DFT results

Calculations on a Bi(01-12) (R-3m)/HfO2(11-1) (P21/c) stack with r²SCAN+rVV10 with HSE06 band edges (remark: this method failed a lab check: a barrier's change between two metals on one substrate) yield an electron barrier of 1.81 eV and a hole barrier of 3.85 eV.
With r²SCAN+rVV10 with HSE06 band edges, we obtain for a SmRh(100) (Pm-3m)/Si(100) (Fd-3m) stack (remark: this method failed a lab check: a barrier's change between two metals on one substrate; 4f levels left out) an electron barrier of 0.595 eV and a hole barrier of 0.521 eV.
With r²SCAN with HSE06 band edges, we obtain for the NiSi/InAs(100) metal-semiconductor junction (remark: this method failed a lab check: a barrier's change between two contacts on one III–V crystal; this method failed a lab check: a barrier's change between two nitrides or other such compounds on Si or Ge) an electron barrier of -0.348 eV and a hole barrier of 0.598 eV.
With r²SCAN+rVV10 with HSE06 band edges, we obtain for a LaB6(111) (Pm-3m)/BaF2(111) (Fm-3m) stack (remark: this method failed a lab check: a barrier's change between two metals on one substrate) an electron barrier of 2.86 eV and a hole barrier of 5.98 eV.
Calculations on the Re/CdZnTe2(001) metal-semiconductor junction with r²SCAN with HSE06 band edges (remark: this method failed a lab check: a barrier's change between two contacts on one III–V crystal; this method failed a lab check: a barrier's change between two nitrides or other such compounds on Si or Ge) yield an electron barrier of 0.919 eV and a hole barrier of 0.558 eV.
Calculations on a MoTe2(001) (P21/m)/AlF3(11-20) (R-3c) stack with r²SCAN+rVV10 with HSE06 band edges (remark: this method failed a lab check: a barrier's change between two metals on one substrate) yield an electron barrier of 1.40 eV and a hole barrier of 9.35 eV.
Calculations on V(110) on orthorhombic perovskite-structured CaZrO3(001) with r²SCAN+rVV10 with HSE06 band edges yield an electron barrier of 0.831 eV.
With r²SCAN+rVV10 with HSE06 band edges, we obtain for a Pd7Se2(10-1) (P21/c)/MgSb2O6(001) (P42/mnm) stack (remark: this method failed a lab check: a barrier's change between two metals on one substrate) an electron barrier of 1.09 eV and a hole barrier of 2.18 eV.